Simulation summary

| crystal | symmetry | case | theory | surface energy [J/m²] |
|---|---|---|---|---|
| TiNiGe(0 1 3) surface | Pnma | without spin polarization | DFT (r2SCAN) | 2.08 |
| MnP-type IrSi | Pnma | (111) surface | DFT (r2SCAN) | 2.06 |
| Fe₅Ir₇(2 0 1) surface | Cmmm | - | DFT (r2SCAN) | 2.24 |
| (HI)(I₂) | P2₁/c | (1 0 0) surface | r2SCAN+rVV10 | 0.09 |
| P4S10 | P-1 | (11-1) surface | r2SCAN+D4 | 0.11 |
| Y₃AlN₂(202̄1) surface | P6₃/mmc | - | DFT (r2SCAN) | 1.19 |
| calcium hydrogen sulfide(2 1 1) surface | Pnnm | - | DFT (r2SCAN) | 0.35 |
| Ta₄NiGa(3 3 2) surface | P4/nbm | without spin polarization | DFT (r2SCAN) | 2.72 |